triclinic C10H10O4S2 (space group P-1, triclinic); r2SCAN+SOC; VB spin splitting 0.00 meV; spin-splitting parameter α of the valence band 0.00 eV Å; spin-splitting energy ΔE (CB) 0.00 meV; spin-splitting strength α in the conduction band 0.00 eV Å
monoclinic C7H6ClN5Zn (space group P21/c, monoclinic); r2SCAN+SOC; VB spin splitting 0.00 meV; spin-splitting parameter α of the valence band 0.00 eV Å; spin-splitting energy ΔE (CB) 0.00 meV; spin-splitting strength α in the conduction band 0.00 eV Å
rhombohedral BaSrNF (space group R3m, rhombohedral); r2SCAN+SOC; VB spin splitting 76 meV; spin-splitting energy ΔE (CB) 0.00 meV; spin-splitting strength α in the conduction band 0.14 eV Å
trigonal BaSr2MgSi2O8 (space group P-3m1, trigonal); r2SCAN+SOC; VB spin splitting 0.00 meV; spin-splitting parameter α of the valence band 0.00 eV Å; spin-splitting energy ΔE (CB) 0.00 meV; spin-splitting strength α in the conduction band 0.00 eV Å
BaCdGa4O8 (space group Imm2); r2SCAN+SOC; VB spin splitting 2 meV; spin-splitting energy ΔE (CB) 0.00 meV
tetragonal RbBr2F (space group P4/mmm, tetragonal); r2SCAN+SOC; VB spin splitting 0.00 meV; spin-splitting parameter α of the valence band 0.00 eV Å; spin-splitting energy ΔE (CB) 0.00 meV; spin-splitting strength α in the conduction band 0.00 eV Å
tetragonal Cs2SiBrCl5 (space group I4mm, tetragonal); r2SCAN+SOC; VB spin splitting 0.00 meV; spin-splitting energy ΔE (CB) 0.00 meV
monoclinic Y2OCl3 (space group C2/m, monoclinic); r2SCAN+SOC; VB spin splitting 0.00 meV; spin-splitting parameter α of the valence band 0.00 eV Å; spin-splitting energy ΔE (CB) 0.00 meV; spin-splitting strength α in the conduction band 0.00 eV Å
monoclinic C7H3Li2NO4 (space group C2/c, monoclinic); r2SCAN+SOC; VB spin splitting 0.00 meV; spin-splitting parameter α of the valence band 0.00 eV Å; spin-splitting energy ΔE (CB) 0.00 meV; spin-splitting strength α in the conduction band 0.00 eV Å
Na4Al3Ge3O12Br sodalite; r2SCAN+SOC; VB spin splitting 0.00 meV; spin-splitting energy ΔE (CB) 0.00 meV
hexagonal Ba3InCl3F6 (space group P63/m, hexagonal); r2SCAN+SOC; VB spin splitting 0.00 meV; spin-splitting parameter α of the valence band 0.00 eV Å; spin-splitting energy ΔE (CB) 0.00 meV; spin-splitting strength α in the conduction band 0.00 eV Å
Cs2PbThS4 (space group P2/m); r2SCAN+SOC; VB spin splitting 0.00 meV; spin-splitting parameter α of the valence band 0.00 eV Å; spin-splitting energy ΔE (CB) 0.00 meV; spin-splitting strength α in the conduction band 0.00 eV Å